Calculated properties

crystal  symmetry  system  method  remark  result
tetragonal Ga$_{3}$BiTe$_{2}$  I4/mmm  -  vdW-DF3-opt1  -  atomic volume 25.3 A^3/atom
tetragonal HfTiCu$_{3}$  P4mm  -  PBEsol  -  formation energy -0.13 eV atom⁻¹
monoclinic Zr$_{3}$Se$_{4}$Te$_{2}$  C2/m  -  PET-OMAD-S (machine-learned potential)  doubtful: it includes the strain energy of another functional's geometry  formation energy -1.18 eV atom⁻¹
orthorhombic LaPtGa$_{2}$  Cmmm  -1.5% (010) biaxial strain  r2SCAN  -  cell length a 4.235 Å; b-axis length 18.51 Å; c-axis lattice parameter 4.253 Å; crystallographic density D$_{x}$ 9.432 g/cm3; mean NN distance 2.700 Å; smallest first-neighbour distance of platinum 2.499 Å